Computed values

Formula	System	Theory	Remark	Result
monoclinic hafnium(IV) oxide	tellurium substituting for oxygen (Te$_\text{O}$), O site in a shell of 3 Hf, mean radius 2.08 Å, charge states +1 and 0 with net moments of 1 μB and 0 μB respectively	DD-r2SCAN	it has rearranged away from the named sites; one charge is never the lowest (negative U); the host also self-traps holes; such values missed their lab check	PL band width W(0 K) for hole capture by the 0 state 0.45 eV
4H-carborundum	phosphorus substituting for carbon complexed with a vacant silicon site (P$_\text{C}$–Va$_\text{Si}$), h site of Si, k site of C, net magnetization 0 μB in the -1 charge state and 1 μB in the -2 charge state, -2 charge state in a metastable structure	r²SCAN	the same atoms are lower as another defect; such values missed their lab check	PL band width W(0 K) for hole capture by the -2 state 0.33 eV